Simulation summary

We ran GGA-PBEsol on Mg2Cd2HgTe5 [Imm2] (+0.8% isotropic strain within the (100) plane) (remark: doubtful) and found that its average ε∞ is 8.128 and its isotropically averaged refractive index n(λ → ∞) is 2.851.

We ran GGA-PBEsol on tetragonal SrTiO3 and found that its average ε∞ is 6.374, its isotropically averaged refractive index n(λ → ∞) is 2.525 and its birefringence n∥ − n⊥ relative to the optic axis is 0.006. In experiments on SrTiO3 (Pm-3m), the electronic permittivity is 6.2 (from n squared) and the refractive index is 2.49 (average index). In experiments on SrTiO3 (phase not stated), the size of the birefringence is 0.001 (single crystal, 99% 18O-substituted, ferroelectric, approximate low-temperature maximum, zero field, rotating analyzer).

We ran GGA-PBEsol on BaSrPCl [R3m] (remark: doubtful) and found that its average ε∞ is 5.762 and its isotropically averaged refractive index n(λ → ∞) is 2.400.

We ran GGA-PBEsol on CsRbAu2H6 [I-4m2] and found that its average ε∞ is 5.400, its isotropically averaged refractive index n(λ → ∞) is 2.324 and its birefringence n∥ − n⊥ relative to the optic axis is -0.217.

When β-GaN is calculated with r²SCAN, the average ε∞ is 5.504, the isotropically averaged refractive index n(λ → ∞) is 2.346 and the birefringence n∥ − n⊥ relative to the optic axis is 0.000. In the lab, GaN (F-43m) shows an electronic permittivity of 5.35 (zinc blende, single crystal, 300 K) and a refractive index of 2.3 (zincblende, at 1550 nm).

We ran HLE16 on Mg5CdHfO8 [Immm] and found that its average ε∞ is 3.103 and its isotropically averaged refractive index n(λ → ∞) is 1.762.

We ran GGA-PBEsol on MgAg2SiTe4 [I-4] (remark: doubtful) and found that its average ε∞ is 9.871, its basal-plane (⊥ c) lattice thermal conductivity at T = 300 K is 1.135 W/(m K) and its isotropically averaged refractive index n(λ → ∞) is 3.142.

When BiRhF6 [R-3] is calculated with N12, the average ε∞ is 3.470 and the isotropically averaged refractive index n(λ → ∞) is 1.863.

When IrSnTe [P21/c] is calculated with GGA-PBEsol (remark: doubtful), the average ε∞ is 23.70 and the isotropically averaged refractive index n(λ → ∞) is 4.868.

We ran GGA-PBEsol on rhombohedral BiAlO3 [R3c] and found that its average ε∞ is 6.206, its isotropically averaged refractive index n(λ → ∞) is 2.491 and its birefringence n∥ − n⊥ relative to the optic axis is -0.062.

When MgIn2SnO6 [R3] (+0.5% strain applied along the [1-100] axis) is calculated with r2SCAN+D3(BJ), the average ε∞ is 4.023 and the isotropically averaged refractive index n(λ → ∞) is 2.006.

We ran GGA-PBEsol on HfTiSn2C4 [P3m1] (-3% isotropic strain within the (11-20) plane) (remark: doubtful) and found that its average ε∞ is 12.33 and its isotropically averaged refractive index n(λ → ∞) is 3.511.

We ran EV93 on Zn2SeS [Cm] and found that its average ε∞ is 5.747 and its isotropically averaged refractive index n(λ → ∞) is 2.397.

We ran GGA-PBEsol on MgCdHgZnSe4 [Pm] (remark: doubtful) and found that its average ε∞ is 7.976 and its isotropically averaged refractive index n(λ → ∞) is 2.824.

When monoclinic ZrO2 [P21/c] is calculated with GGA-PBEsol, the average ε∞ is 5.309 and the isotropically averaged refractive index n(λ → ∞) is 2.304. Measurements on it find a refractive index of 2.19 (baddeleyite, at 589 nm, single value). Measurements on ZrO2 (tetragonal, P42/nmc) find an electronic permittivity of 4.9 (average over directions).

When CdHgC4N4Se4 [I-4] is calculated with r²SCAN, the average ε∞ is 3.568, the isotropically averaged refractive index n(λ → ∞) is 1.889 and the birefringence n∥ − n⊥ relative to the optic axis is -0.135.